With PET-OMat-S (machine-learned potential), we obtain for CuNi$_{2}$Al$_{4}$Co (P4mm) a wavenumber of the lowest-lying optical phonon at the Brillouin zone centre (negative if imaginary) of 109.2 cm^-1.